compound, symmetry, theory, Debye temperature (elastic) [K]
BaSrSnTiO6, F-43m, rigid-ion Morse (force field), 537.4